formula; symmetry; functional; remark; result
Ag18Bi5WSe18; P1, No. 1; r²SCAN; -; calculated E_g^dir 0.73 eV
BiScO4; P2/c, No. 13; HSE06; -; calculated E_g^dir 2.61 eV
VSiO3; C2/c, No. 15; HSE06; -; "calculated E_g^dir 3.48 eV; crystal density 4.02 g/cc; ΔE vs. competing phases 30 meV per atom"
CuZnAuSiTeSe2S; P21, No. 4; HSE06; -; calculated E_g^dir 1.98 eV
calcite-type GaBO3; -; HSE06; -; "calculated E_g^dir 6.21 eV; bandgap calculated with spin–orbit coupling (SOC) 6.20 eV"
Sr3MgTa2O9; P-3m1, No. 164; HSE06; -; calculated E_g^dir 5.12 eV
Li3Zn2SbO6; C2/m, No. 12; HSE06; -; "calculated E_g^dir 4.78 eV; bandgap calculated with spin–orbit coupling (SOC) 4.61 eV; crystal density 5.31 g/cc; ΔE vs. competing phases 22 meV per atom"
Ho4Te3S4; C2/m, No. 12; HSE06; 4f levels left out; calculated E_g^dir 2.06 eV